r2SCAN-D4//ωB97X-D3(BJ) run on gas-phase ion-pair formation e⁻ + BMe2(OH) → BMe(OH)⁺ + CH3⁻ + e⁻ (remark: not checked against measurements) finished: thermochemical threshold energy at 0 K = 10.50 eV
ωB97M-V//ωB97X-D3(BJ) run on the gas-phase dissociation HfOBr → HfBr + O (remark: not checked against measurements) finished: bond dissociation energy at 0 K = 7.36 eV
PBE0-D3(BJ) run on gaseous GaH2(SiH3) finished: Ga-H distance (centre to ligand) = 1.558 Å, Ga-Si distance (centre to ligand) = 2.401 Å, intrinsic atomic orbital charge on the central Ga = 0.37 e, Bader charge on the central Ga = 0.89 e
HSE06 hybrid DFT run on β-Si3N4, nitrogen-site hydrogen, N position 2c on the triad axis, defect with net charge +2 (remark: its small supercell probably lowers the symmetry) finished: distance from H to Si (the nearest Si) = 1.76 Å, distance from H to Si (the 2nd nearest Si) = 1.77 Å, distance from H to Si (the 3rd nearest Si) = 2.68 Å
scalar-relativistic r2SCAN run on isolated neutral Sc–Tl atom pair, spin-polarized (unrestricted), lowest state found finished: net number of unpaired spins (1.3 Å apart) = 4, net number of unpaired spins (1.4 Å apart) = 4, net number of unpaired spins (1.5 Å apart) = 4, net number of unpaired spins (1.6 Å apart) = 4, net number of unpaired spins (1.8 Å apart) = 2, net number of unpaired spins (2 Å apart) = 2
PBEsol + Boltzmann transport with a constant mean free path run on V3GeN (No. 63), r²SCAN geometry, a < c < b setting (remark: the same calculation in r2SCAN missed its lab check; a lower, magnetic state may exist; a component's sign depends on the scattering that is assumed) finished: ordinary weak-field Hall coefficient at 295 K (negative if electron-like) (field along a) = 1.07 ×10⁻¹⁰ m³/C, ordinary weak-field Hall coefficient at 295 K (negative if electron-like) (field along b) = -0.964 ×10⁻¹⁰ m³/C, ordinary weak-field Hall coefficient at 295 K (negative if electron-like) (field along c) = -2.56 ×10⁻¹⁰ m³/C, ordinary weak-field Hall coefficient at 295 K (negative if electron-like) (averaged over directions) = -0.818 ×10⁻¹⁰ m³/C
HSE06 hybrid DFT run on sapphire (Al2O3), aluminum-site ruthenium, μ_tot(q = -1) = 0 μB, μ_tot(q = -2) = 1 μB (remark: one charge is never the lowest (negative U); from an extrapolated curve; such barriers missed their lab check, and real ones can be far lower) finished: Marcus capture barrier (electron capture at charge -1) = 0.29 eV
BEEF-vdW on rev-vdW-DF2 geometries run on bare Mo(110) surface, ordered monolayer of the thiol C4H10S (R-SH → RS* + ½ H2, R = butyl), surface density 3.58 molecules per nm², 1 in each cell (remark: not checked against measurements) finished: reaction energy per molecule (from the uncoated surface and the gas, negative if favourable) = -2.41 eV, work function of the uncoated surface = 4.79 eV
r2SCAN+rVV10 run on ferroelectric Pca2_1 Hf0.5Zr0.5O2(111) film sandwiched between Ru(0001) electrodes under short-circuit conditions, 6 cation planes thick, ordered alloy, hcp Ru strained to fit the film, abrupt single-domain model, polarization counted from cubic fluorite, with 1/2 N added for each outermost cation at its top interface, at the bottom electrode (remark: this method missed its lab check; includes any change in the interface's bonding) finished: change in the electron barrier on polarization switching (pointing away from the electrode minus toward it) = -0.16 eV, change in the electron barrier on polarization switching (pointing away from the electrode minus toward it, scaled to a thick film) = -0.15 eV, effective screening length = -0.021 Å
transition-state theory with Eckart tunneling on ωB97M-V//ωB97X-D3(BJ) run on gas-phase reaction of WF6 with (CH3)3CNH2 to form W((CH3)3CNH)F5 by proton transfer and HF elimination (remark: this method missed its lab check on rates) finished: log10 of the reaction probability per collision (100 °C, high-pressure limit) = -18.7, log10 of the reaction probability per collision (200 °C, high-pressure limit) = -16.0, log10 of the reaction probability per collision (300 °C, high-pressure limit) = -14.2, log10 of the reaction probability per collision (400 °C, high-pressure limit) = -13.0
rev-vdW-DF2//r2SCAN+rVV10 run on fluorine-terminated bixbyite-type Y2O3(111) with a F surface density of 3.1 nm⁻², reaction Y(CH3)* + 2 F* → Y vacancy + YF2(CH3)(g) at a top Y atom (originally bonded to 3 O and 3 F), 1.94 nm² surface cell (remark: not checked against measurements) finished: desorption energy of the etch product = 7.56 eV
LAK run on LaRh (No. 63), r²SCAN geometry, a < c < b setting finished: product ρλ of resistivity and mean free path (constant mean free path, along a) = 29.3 ×10⁻¹⁶ Ω m², product ρλ of resistivity and mean free path (constant mean free path, along b) = 40.7 ×10⁻¹⁶ Ω m², product ρλ of resistivity and mean free path (constant mean free path, along c) = 22.7 ×10⁻¹⁶ Ω m², product ρλ of resistivity and mean free path (constant mean free path, from the conductivity's mean over directions) = 29.2 ×10⁻¹⁶ Ω m²
ωB97X-D3(BJ) run on the gas-phase reaction HfCpCl3 + HOSiH2OSiH2OH → Hf(OSiH2OSiH2OH)Cl3 + CpH, second reactant: a molecular model of a pair of neighbouring silanols; surface modeled: silica (remark: the new group bends back onto the metal, which a surface may not allow) finished: reaction entropy at 298 K and 1 bar = -20.6 J/(mol K), zero-point contribution to the reaction enthalpy = -1.8 kJ/mol
scalar-relativistic CCSD(T) run on an isolated pair of neutral N and Rb atoms, lowest electronic state found, head-on collision, by centre-of-mass energy (remark: not checked against measurements) finished: distance of closest approach (at 1 eV) = 1.876 Å, distance of closest approach (at 3 eV) = 1.605 Å, distance of closest approach (at 10 eV) = 1.302 Å, distance of closest approach (at 30 eV) = 1.073 Å, distance of closest approach (at 100 eV) = 0.840 Å, distance of closest approach (at 300 eV) = 0.621 Å
r2SCAN meta-GGA run on SiC (P63mc), 4H polytype, in shear on (10-10) along [-12-10], other stresses relaxed finished: distance between the Si-C neighbours that the load stretches most (at 17.5% shear strain) = 1.956 Å, distance between the Si-C neighbours that the load stretches most (at 21% shear strain) = 1.971 Å, distance between the Si-C neighbours that the load stretches most (at 24.5% shear strain) = 1.984 Å, distance between the Si-C neighbours that the load stretches most (at 28% shear strain) = 1.994 Å, distance between the Si-C neighbours that the load stretches most (at 31.5% shear strain) = 2.001 Å, distance between the Si-C neighbours that the load stretches most (at 35% shear strain) = 2.003 Å
PBE0-D3(BJ)//ωB97X-D3(BJ) run on CH3⁻ + CH3CHNHCH(CH3)2 fragmentation channel in DEA to gaseous HNiPr2, parent molecule: diisopropylamine (remark: not checked against measurements) finished: thermochemical threshold energy at 0 K = 3.32 eV
ωB97X-D3(BJ) run on gaseous AlCl3(NHMe2), name: trichloro(dimethylamine)aluminium finished: zero-point energy = 2.780 eV
r2SCAN-D4//ωB97X-D3(BJ) run on the gas-phase ion-pair formation e⁻ + SiFCl2Br → SiFClBr⁺ + Cl⁻ + e⁻ (remark: not checked against measurements) finished: thermochemical threshold energy at 0 K = 9.20 eV
LAK on r2SCAN geometries run on a-InGaZnO4 at a low density of 5.53 g/cm³, O atom (bonded to 1 In and 2 Zn; 3.50 Å from the defect) at an O vacancy holding one H (charge -1; as H on metal; the missing O was bonded to 1 Ga and 3 Zn; nearest metals Zn at 2.0 Å, Ga at 2.2 Å, Zn at 2.5 Å, Zn at 2.5 Å and Zn at 2.7 Å) (remark: such values missed their lab check; a learned potential made the glass; it may ionize in a larger cell; metals trap two of the electrons, and in HSE06 such forms are almost never as stable as charge +1; the sign means little, as η is near 1) finished: quadrupole coupling C_Q of ¹⁷O = 4.28 MHz
HSE06 on r2SCAN geometries run on amorphous In-Ga-Zn oxide (In:Ga:Zn = 1:1:4), Ga atom (bonded to 4 O at 1.82 to 1.89 Å), defect-free, quenched sample 2 (remark: such values missed their lab check; a learned potential made the glass) finished: quadrupole coupling C_Q of ⁷¹Ga = 12.1 MHz
LAK on r2SCAN geometries run on amorphous oxide with a metal composition of In:Ga:Zn = 3:1:2, In atom (neighbours O at 2.05, 2.08, 2.20 and 2.29 Å; nearest metal In at 3.23 Å; 1.92 Å from the defect) with the most spin in its sphere at an O vacancy (charge +1; the missing O was bonded to 2 In and 1 Ga; nearest metals In at 1.9 Å, In at 2.1 Å, Ga at 2.3 Å, In at 3.3 Å and In at 3.7 Å) (remark: a learned potential made the glass; it may ionize in a larger cell; this form is never the stable one in HSE06) finished: net s spin on the atom (in its PAW sphere) = 0.055 electrons, net p spin on the atom (in its PAW sphere) = 0.061 electrons, net d spin on the atom (in its PAW sphere) = 0.013 electrons
ωB97X-D3(BJ) run on NbF5·HN(CH3)2 adduct preceding gas-phase protolysis to Nb(N(CH3)2)F4 and HF, singlet state finished: entropy at 298 K and 1 bar relative to the separated reactants = -169.7 J/(mol K), total Hirshfeld charge on the first reactant's atoms = -0.25 e
HSE06 (relaxed in HSE06) run on chlorine substituting for oxygen in amorphous gallium zinc oxide with Ga:Zn = 5:1, 3-fold O site, pre-defect bonds to Ga of 1.87/1.93/1.95 Å (remark: a learned potential made the glass; not checked against measurements; one site in one model; includes a lasting rearrangement of the glass) finished: reaction energy of filling the O vacancy (negative if favourable) (from ½Cl2, charge 0 when empty and +1 when filled, Fermi level at the conduction band minimum) = -0.84 eV, reaction energy of filling the O vacancy (negative if favourable) (from ½Cl2, charge +2 when empty and +1 when filled, Fermi level at the conduction band minimum) = -1.66 eV
ωB97M-V//ωB97X-D3(BJ) run on gas-phase dissociative ionization e⁻ + BMe(PH3) → B(PH3) + CH3⁺ + 2 e⁻ (remark: not checked against measurements; a ground state's spin is unsure) finished: thermochemical threshold energy at 0 K = 13.40 eV
HSE06 ΔSCF run on amorphous InGaZnO4 capped with amorphous HfO2, added F atom (bonded to 1 Zn at 2.00 Å, 1 Ga at 2.13 Å and 1 Hf at 2.30 Å; 0.8 Å into the amorphous InGaZnO4 from the interface) at an O vacancy with added F (charge +1; 0.8 Å into the amorphous InGaZnO4 from the interface) in a stack (remark: atoms' shifts narrowly missed their lab check; one small model of the interface; includes a wider rearrangement of the stack; atoms move off their sites) finished: core-level F 1s binding energy (from the valence band maximum of amorphous InGaZnO4, calibrated to one measured line) = 682.46 eV
r2SCAN+rVV10 run on a-HfO2 (6.7 OH/nm²), reaction OH* + tBuCOOH → O2CtBu* + H2O (tBuCOOH = pivalic acid), 1.19 nm² supercell (remark: not checked against measurements; one patch of a glass that a learned potential made; other bonds change too) finished: reaction energy (from the separated reactants to the adsorbed products) = -1.78 eV, reaction energy (from the separated reactants to the separated products) = -0.52 eV, desorption energy of the gaseous product = 1.26 eV
RPBE run on Ir_5 cluster on the clean TaC(100) surface, most stable configuration found, no reaction with the surface (remark: the same calculation in r2SCAN+rVV10 missed its lab check; a larger cell may hold a lower, longer shape) finished: binding energy per atom against isolated adatoms (positive if bound) = 0.69 eV, energy to detach one atom as an isolated adatom = 0.97 eV, energy per atom relative to the bulk metal = 0.85 eV, binding energy per atom against free atoms (positive if bound) = 5.68 eV, energy to split into adsorbed clusters of 3 and 2 atoms = 0.86 eV
ωB97M-V//ωB97X-D3(BJ) run on gaseous HfO, name: hafnium monoxide (remark: not checked against measurements) finished: vertical ionization energy = 8.03 eV
r2SCAN+rVV10 run on Hf0.5Zr0.5O2 in the polar orthorhombic Pca2_1 structure with Y replacing 6.25% and Gd replacing 6.25% of the cations, charge-balanced by vacancies on 3.12% of the O sites, mechanically free, single Hf14Zr14Y2Gd2O62 SQS, monodomain, long axis as 1, polarization as 3, sign of P taken from the fluorite reference (remark: not checked against measurements) finished: piezoelectric constant e33 = -0.79 C/m², piezoelectric constant e31 = -0.07 C/m², piezoelectric constant e32 = -1.20 C/m², piezoelectric constant e15 = 0.21 C/m², piezoelectric constant e24 = 0.72 C/m²
DFT (PBEsol) run on substitutional Rh at the Al site of the Σ5 (310)[001] symmetric tilt grain boundary in CsCl-type RhAl, a single antisite in a boundary cell of area 0.84 nm² (remark: not checked against measurements) finished: segregation energy from a substitutional site in bulk RhAl (negative if bound) (most stable site) = -0.95 eV
harmonic transition-state theory on r2SCAN+rVV10//rev-vdW-DF2 run on CHOH* dissociation into CH* and OH* on Rh(211) (remark: the same calculation in rev-vdW-DF2 missed its lab check on barriers; the slab's lower magnetic state isn't used) finished: log10 of the forward rate constant in s⁻¹ (200 °C) = 3.3, log10 of the forward rate constant in s⁻¹ (300 °C) = 5.0, log10 of the forward rate constant in s⁻¹ (400 °C) = 6.1, log10 of the backward rate constant in s⁻¹ (300 °C, per site at unit coverages) = -4.2
DFT (PBEsol) run on fcc Cu(111) / bcc Mo(001) junction, bottom-up sequence, lattice matching 9:5 (surface cells), largest strain 1.1%, in-plane rotation of close-packed rows 16° per successive crystal (remark: the same calculation in r2SCAN missed its lab check; an idealized interface) finished: work of adhesion (between the lower Cu and the upper Mo) = 3.56 J/m²